Formula, Case, Functional, Remark, Result
bare Ru(0001), "reaction HfCl4 → HfCl3* + Cl* at a full inhibitor layer of (dimethylamino)dimethyl(octyl)silane (bound by SiMe2(nOct)(NMe2) → SiC12H28N* + ½ H2; 1.9 per nm²), less one molecule per cell,, 1.57 nm² cell", r2SCAN+rVV10, "the inhibitors move aside, over an unknown barrier; the reference layer relaxed to a lower form", q_Bader of the reacting Hf atom at the transition state 2.04 e; q_Bader of the reacting Cl atom at the transition state -0.58 e
bare Co(0001) slab, "reaction HfCp2Cl2 → Hf(C5H5)2Cl* + Cl* (HfCp2Cl2 = dichlorobis(cyclopentadienyl)hafnium), 0.84 nm² surface unit cell", r2SCAN+rVV10, crowded by its periodic images, q_Bader of the reacting Hf atom at the transition state 1.96 e; q_Bader of the reacting Cl atom at the transition state -0.66 e
"CoSi2(111) terminating in a Si-Co-Si sandwich layer, without adsorbates", "reaction HfCl4 → HfCl3* + Cl* at a full inhibitor layer of aniline (bound by aniline → C6H6N* + H*; 3.6 per nm²), less one molecule per cell,, 1.10 nm² surface unit cell", r2SCAN+rVV10, an unconfirmed saddle, q_Bader of the reacting Hf atom at the transition state 2.35 e; q_Bader of the reacting Cl atom at the transition state -0.66 e
"4H-SiC(0001), with one OH on each top Si atom", "reaction O-H* + Hf(OtBu)4 → O-Hf(OtBu)3* + tBuOH (Hf(OtBu)4 = tetrakis(tert-butoxo)hafnium), 1.80 nm² cell", r2SCAN+rVV10, on the hexagonally stacked one of this polytype's two terraces, q_Bader of the reacting Hf atom at the transition state 2.72 e
bare W(110), "reaction HfI4 → HfI3* + I* at a full inhibitor layer of aniline (bound by aniline → C6H6N* + ½ H2; 2.7 per nm²), 1.48 nm² cell", r2SCAN+rVV10, -, q_Bader of the reacting Hf atom at the transition state 2.14 e; q_Bader of the reacting I atom at the transition state -0.56 e
clean WC(0001) (W-terminated), "reaction HfCl4 → HfCl3* + Cl* at a full inhibitor layer of aniline (bound by aniline → C6H6N* + ½ H2; 3.4 per nm²), 0.88 nm² surface unit cell", r2SCAN+rVV10, "the inhibitors move aside, over an unknown barrier; the layer has a lower form", q_Bader of the reacting Hf atom at the transition state 2.35 e; q_Bader of the reacting Cl atom at the transition state -0.66 e
"HfO2(-111) (monoclinic, hydroxylated, terminal OH 2.3/nm², bridging OH 2.3/nm²)", "reaction C3H9OSi* + H* → C3H10OSi at a full inhibitor layer of (dimethylamino)trimethylsilane (bound by SiMe3(NMe2) + H* → SiC3H9* + C2H7N; 3.1 per nm²), 1.31 nm² surface unit cell", r2SCAN+rVV10, -, q_Bader of the reacting Hf atom at the transition state 2.71 e; q_Bader of the reacting H atom at the transition state 0.61 e
bare Pt(111) slab, "reaction HfCp(NMe2)3 → Hf(C5H5)(NMe2)2* + NMe2* (HfCp(NMe2)3 = (cyclopentadienyl)tris(dimethylamido)hafnium), 1.07 nm² surface unit cell", r2SCAN+rVV10, crowded by its periodic images; other bonds change too; the saddle covers only part of the step; the saddle may be that of another motion, q_Bader of the reacting Hf atom at the transition state 2.24 e; q_Bader of the reacting N atom at the transition state -0.92 e